Calculated properties

Formula, Symmetry, Method, Bulk modulus B0 [GPa]
GeSi2As, "P-3m1, #164", r2SCAN+D4, 48
Zr2OsPtSb2, "P-4m2, #115", PBEsol, 157
ordered Sn0.5Ge0.5O2, "Cmmm, #65", r2SCAN+rVV10, 236
ordered Tl2Cd0.75Zn2.25Te4, "P2, #3", r2SCAN, 30
Cu3GaTe4, "Pmn21, #31", r2SCAN, 58
PbAs2Po4, "C2/m, #12", r2SCAN+rVV10, 29
Hf3BN2, "Immm, #71", r2SCAN, 241
ordered Mg0.5Zn0.5O, "Pmc21, #26", r2SCAN, 137
HfSe, P-6m2, r2SCAN, 136
CsGaTe2, "C2/c, #15", r2SCAN+rVV10, 21
FeRh15O24, "P1, #1", r2SCAN+U, 259
SrHg3B4O10, "P1, #1", r2SCAN, 45